DFT results

1. ZrTaC2 in P4/mmm, neutral Ta vacancy, 32-atom cell, from the pure elements: DFT (LDA) (remark: doubtful: it includes the strain energy of another functional's geometry) formation energy E_f 6.45 eV
2. WMoO6 in P4mm, neutral Mo vacancy, 32-atom cell, from the pure elements: DFT-PBE (remark: doubtful: it includes the strain energy of another functional's geometry) formation energy E_f 15.43 eV
3. monoclinic HfTiS2Se2 in No. 10, neutral Ti antisite on the Hf site, 24-atom simulation cell, with respect to the elemental phases: PET-OMat-S (machine-learned potential) (remark: doubtful: it includes the strain energy of another functional's geometry) formation energy E_f 0.65 eV
4. ZrSnS4 in Imma, neutral H interstitial, 24-atom cell, from the pure elements: DFT-PBEsol formation energy E_f -0.12 eV
5. tetragonal MgCdTe2 in No. 115, neutral interstitial Te, 32-atom simulation cell, with respect to the elemental phases: PET-OMat-S+D3(BJ) (machine-learned potential) formation energy E_f 1.39 eV
6. cubic Ti2C in No. 227, neutral interstitial O atom, 24-atom supercell, C-rich conditions: DFT-PBE formation energy E_f -5.67 eV
7. monoclinic Si5GeN8 in No. 6, neutral N-site vacancy (site 5 of 8), 28-atom simulation cell, with respect to the elemental phases: DFT (LDA) (remark: doubtful: it includes the strain energy of another functional's geometry) formation energy E_f 6.09 eV
8. trigonal Pb3S2Se in No. 164, neutral Pb antisite on the Se site, 36-atom simulation cell, with respect to the elemental phases: SevenNet-0 (machine-learned potential) formation energy E_f 1.83 eV
9. rhombohedral Ge3Si in No. 166, neutral Ge-site vacancy (site 2 of 3), +1% biaxial strain in the (0001) plane (cubic {111}), 32-atom supercell, Ge-rich conditions: DFT-PBE (remark: doubtful) formation energy E_f 2.17 eV
10. triclinic GeSi5 in No. 2, neutral Ge-site vacancy, 24-atom supercell, Si-rich conditions: DFT-PBE (remark: doubtful: the cell, or its vacuum, may be too small for this result) formation energy E_f 2.82 eV
11. trigonal CuInSe2 in No. 156, neutral interstitial H atom, 36-atom simulation cell, with respect to the elemental phases: DFT-PBE formation energy E_f 0.57 eV
12. TaNbN in P3m1, neutral H interstitial, 27-atom cell, from the pure elements: PET-OMat-S (machine-learned potential) formation energy E_f 0.06 eV
13. Sc5InN6 in P2/m, neutral Sc vacancy (site 2 of 3), 24-atom cell, from the pure elements: r2SCAN+D3(BJ)-ATM (remark: doubtful) formation energy E_f 10.50 eV
14. cubic YB6 in No. 221, neutral Y-site vacancy, 28-atom supercell, Y-rich conditions: DFT (LDA) (remark: doubtful: it includes the strain energy of another functional's geometry) formation energy E_f 3.47 eV
15. monoclinic LaScSi2O7 in No. 5, neutral interstitial La, 33-atom simulation cell, with respect to the elemental phases: DFT-PBE formation energy E_f 3.63 eV
16. Hf3ZrN4 in P4/mmm, neutral N vacancy (next to 5 Hf and 1 Zr), 32-atom cell, from the pure elements: DFT-PBEsol formation energy E_f 3.57 eV
17. rhombohedral Sr2Zr7O16 in No. 148, neutral O-site vacancy (site 1 of 4), 25-atom simulation cell, with respect to the elemental phases: MACE-MPA-0 (machine-learned potential) formation energy E_f 6.41 eV
18. monoclinic Mo4Se4TeS3 in No. 8, neutral Se antisite on the S site (site 3 of 3), 24-atom simulation cell, with respect to the elemental phases: r2SCAN+D3(BJ)-ATM formation energy E_f 0.50 eV
19. orthorhombic TiSi in No. 65, neutral Si-site vacancy, biaxially strained by +0.8% in the (010) plane, supercell of 32 atoms, silicon-rich: DFT-PBEsol formation energy E_f 2.25 eV
20. trigonal SiGe in No. 156, neutral Ge antisite on the Si site (site 1 of 4), 32-atom supercell, Ge-rich conditions: rVV10 (remark: doubtful: it includes the strain energy of another functional's geometry) formation energy E_f 0.24 eV
21. orthorhombic HfPdSi in No. 62, neutral Pd-site vacancy, 24-atom simulation cell, with respect to the elemental phases: PET-MAD-S 1.6 (machine-learned potential) formation energy E_f 2.74 eV
22. SnSi2Ge3 in Cm, neutral Si-on-Ge antisite (next to 1 Ge, 1 Si and 2 Sn), 36-atom cell, from the pure elements: DFT-PBEsol formation energy E_f 0.08 eV
23. hexagonal TaMoSe4 in No. 187, neutral Mo-site vacancy, referenced to the elemental phases, 24 atoms per supercell, biaxial ε∥ = -0.75% in (0001): PET-OMat-S (machine-learned potential) (remark: doubtful: it includes the strain energy of another functional's geometry) formation energy E_f 4.79 eV
24. CoPt3Ge2Si2 in Pm, neutral Co-on-Si antisite (6-fold site), 32-atom cell, from the pure elements: SevenNet-l3i5 (machine-learned potential) formation energy E_f 1.81 eV